1. Sb$_2$Te$_3$ (space group No. 12): rev-vdW-DF2 mean specific surface energy of the Wulff polyhedron 0.32 J m⁻², percentage of total facet area from the dominant form in the equilibrium morphology 30 %, flatness of the equilibrium crystal shape 1.51, crystal elongation from the Wulff construction 1.25, ECS sphericity 0.87, energy of formation for a particle 5 nanometres in size -0.014 eV atom⁻¹
2. MgMoN2 (space group P63/mmc): r²SCAN mean specific surface energy of the Wulff polyhedron 2.70 J m⁻², percentage of total facet area from the dominant form in the equilibrium morphology 37 %, flatness of the equilibrium crystal shape 1.01, crystal elongation from the Wulff construction 1, ECS sphericity 0.95, energy of formation for a particle 5 nanometres in size -0.861 eV atom⁻¹
3. HfNbC$_2$ (space group No. 166): r²SCAN mean specific surface energy of the Wulff polyhedron 1.68 J m⁻², percentage of total facet area from the dominant form in the equilibrium morphology 100 %, flatness of the equilibrium crystal shape 1, crystal elongation from the Wulff construction 1, ECS sphericity 0.81, energy of formation for a particle 5 nanometres in size -0.704 eV atom⁻¹
4. Ce$_2$Ac$_2$O$_7$ (space group No. 227), face: (1 1 1): r2SCAN+rVV10 (remark: with most of the surface rearranged) mean specific surface energy of the Wulff polyhedron 1.17 J m⁻², flatness of the equilibrium crystal shape 1, crystal elongation from the Wulff construction 1, ECS sphericity 0.93, energy of formation for a particle 5 nanometres in size -3.578 eV atom⁻¹, proportion of the equilibrium crystal habit covered by {111} faces 0.0 %
5. Pd$_3$Sb (space group No. 221): r²SCAN mean specific surface energy of the Wulff polyhedron 1.00 J m⁻², percentage of total facet area from the dominant form in the equilibrium morphology 54 %, flatness of the equilibrium crystal shape 1, crystal elongation from the Wulff construction 1, ECS sphericity 0.95, energy of formation for a particle 5 nanometres in size -0.220 eV atom⁻¹
6. TlSi$_6$ (space group No. 164): r2SCAN+rVV10 mean specific surface energy of the Wulff polyhedron 0.45 J m⁻², percentage of total facet area from the dominant form in the equilibrium morphology 76 %, flatness of the equilibrium crystal shape 5.96, crystal elongation from the Wulff construction 1, ECS sphericity 0.56, energy of formation for a particle 5 nanometres in size 0.217 eV atom⁻¹
7. Mg$_3$B$_2$N$_4$ (space group No. 68): r²SCAN (remark: with most of the surface rearranged) mean specific surface energy of the Wulff polyhedron 0.85 J m⁻², percentage of total facet area from the dominant form in the equilibrium morphology 58 %, flatness of the equilibrium crystal shape 1.21, crystal elongation from the Wulff construction 1.38, ECS sphericity 0.85, energy of formation for a particle 5 nanometres in size -0.974 eV atom⁻¹
8. Sc2Hf2GaC3 (space group R-3m): r²SCAN mean specific surface energy of the Wulff polyhedron 1.46 J m⁻², flatness of the equilibrium crystal shape 1.15, crystal elongation from the Wulff construction 1, ECS sphericity 0.87, energy of formation for a particle 5 nanometres in size -0.672 eV atom⁻¹
9. ZrCl$_4$ (space group No. 18): r2SCAN+rVV10 (remark: with most of the surface rearranged) mean specific surface energy of the Wulff polyhedron 0.12 J m⁻², percentage of total facet area from the dominant form in the equilibrium morphology 37 %, flatness of the equilibrium crystal shape 1.01, crystal elongation from the Wulff construction 1.34, ECS sphericity 0.85, energy of formation for a particle 5 nanometres in size -2.101 eV atom⁻¹
10. takedaite (Ca$_3$(BO$_3$)$_2$): r²SCAN mean specific surface energy of the Wulff polyhedron 0.92 J m⁻², percentage of total facet area from the dominant form in the equilibrium morphology 36 %, flatness of the equilibrium crystal shape 1.62, crystal elongation from the Wulff construction 1, ECS sphericity 0.90, energy of formation for a particle 5 nanometres in size -3.058 eV atom⁻¹
11. RbZr$_5$ON$_5$ (space group No. 11): r²SCAN mean specific surface energy of the Wulff polyhedron 0.72 J m⁻², percentage of total facet area from the dominant form in the equilibrium morphology 68 %, flatness of the equilibrium crystal shape 3.85, crystal elongation from the Wulff construction 1.1, ECS sphericity 0.65, energy of formation for a particle 5 nanometres in size -1.851 eV atom⁻¹
12. Sr3GeO5 (space group Pa-3): GGA-PBEsol mean specific surface energy of the Wulff polyhedron 0.89 J m⁻², flatness of the equilibrium crystal shape 1, crystal elongation from the Wulff construction 1, ECS sphericity 0.95, energy of formation for a particle 5 nanometres in size -2.508 eV atom⁻¹
13. Mg$_3$V$_2$O$_8$ (space group No. 212): r2SCAN+U mean specific surface energy of the Wulff polyhedron 1.02 J m⁻², flatness of the equilibrium crystal shape 1, crystal elongation from the Wulff construction 1, energy of formation for a particle 5 nanometres in size -2.671 eV atom⁻¹
14. Sr$_2$Bi$_2$O$_5$ (space group No. 62): r2SCAN+rVV10 mean specific surface energy of the Wulff polyhedron 0.52 J m⁻², percentage of total facet area from the dominant form in the equilibrium morphology 46 %, flatness of the equilibrium crystal shape 1.85, crystal elongation from the Wulff construction 1.25, ECS sphericity 0.84, energy of formation for a particle 5 nanometres in size -2.090 eV atom⁻¹
15. Ca2Gd3Bi3TeO13 (space group C2/m): r²SCAN mean specific surface energy of the Wulff polyhedron 0.47 J m⁻², percentage of total facet area from the dominant form in the equilibrium morphology 41 %, flatness of the equilibrium crystal shape 1.25, crystal elongation from the Wulff construction 1.68, ECS sphericity 0.81, energy of formation for a particle 5 nanometres in size -2.392 eV atom⁻¹
16. Hf$_3$Ti$_3$BBi$_2$ (space group No. 189): r²SCAN mean specific surface energy of the Wulff polyhedron 1.46 J m⁻², percentage of total facet area from the dominant form in the equilibrium morphology 51 %, flatness of the equilibrium crystal shape 1, crystal elongation from the Wulff construction 1.24, ECS sphericity 0.94, energy of formation for a particle 5 nanometres in size -0.147 eV atom⁻¹
17. hexagonal tungsten bronze-type AlF$_3$: r²SCAN (remark: with most of the surface rearranged) mean specific surface energy of the Wulff polyhedron 0.81 J m⁻², percentage of total facet area from the dominant form in the equilibrium morphology 57 %, flatness of the equilibrium crystal shape 1.24, crystal elongation from the Wulff construction 1.23, ECS sphericity 0.86, energy of formation for a particle 5 nanometres in size -3.776 eV atom⁻¹
18. FeTi$_2$O$_5$ (space group No. 63): r²SCAN mean specific surface energy of the Wulff polyhedron 0.87 J m⁻², percentage of total facet area from the dominant form in the equilibrium morphology 43 %, flatness of the equilibrium crystal shape 1.04, crystal elongation from the Wulff construction 1.08, ECS sphericity 0.89, energy of formation for a particle 5 nanometres in size -2.752 eV atom⁻¹
19. SbTe2 (space group C2/m): r2SCAN+D4 mean specific surface energy of the Wulff polyhedron 0.22 J m⁻², percentage of total facet area from the dominant form in the equilibrium morphology 38 %, flatness of the equilibrium crystal shape 1.72, crystal elongation from the Wulff construction 1.15, ECS sphericity 0.86, energy of formation for a particle 5 nanometres in size 0.003 eV atom⁻¹
20. YB3O6 (space group Ibam): r²SCAN mean specific surface energy of the Wulff polyhedron 0.79 J m⁻², percentage of total facet area from the dominant form in the equilibrium morphology 31 %, flatness of the equilibrium crystal shape 1.12, crystal elongation from the Wulff construction 1.31, ECS sphericity 0.89, energy of formation for a particle 5 nanometres in size -2.902 eV atom⁻¹
21. Zr$_4$TlB$_7$ (space group No. 187), face: (1 1 0): r²SCAN mean specific surface energy of the Wulff polyhedron 0.92 J m⁻², percentage of total facet area from the dominant form in the equilibrium morphology 77 %, crystal elongation from the Wulff construction 1
22. GeSi$_2$P$_3$ (space group No. 83): r²SCAN mean specific surface energy of the Wulff polyhedron 0.49 J m⁻², percentage of total facet area from the dominant form in the equilibrium morphology 76 %, flatness of the equilibrium crystal shape 1, crystal elongation from the Wulff construction 2.15, ECS sphericity 0.81, energy of formation for a particle 5 nanometres in size -0.011 eV atom⁻¹
23. Ni (space group No. 194): r²SCAN mean specific surface energy of the Wulff polyhedron 2.26 J m⁻², percentage of total facet area from the dominant form in the equilibrium morphology 36 %, flatness of the equilibrium crystal shape 1, crystal elongation from the Wulff construction 1, ECS sphericity 0.94, energy of formation for a particle 5 nanometres in size 0.206 eV atom⁻¹ [expt.: Ni (Fm-3m): mean surface energy 2.28 J/m²]
24. Sc3B4Cl (space group P-6m2): r²SCAN mean specific surface energy of the Wulff polyhedron 1.08 J m⁻², percentage of total facet area from the dominant form in the equilibrium morphology 58 %, flatness of the equilibrium crystal shape 3.1, crystal elongation from the Wulff construction 1, ECS sphericity 0.76, energy of formation for a particle 5 nanometres in size -0.960 eV atom⁻¹